First-principles data

crystal & space group & theory & calculated maximum gap around the Fermi energy [eV] & calculated HOMO-LUMO gap [eV] \\
\hline
Mo4 S1 Se7 & P3m1, No. 156 & DFT-LDA & 0.532 & 0.532 \\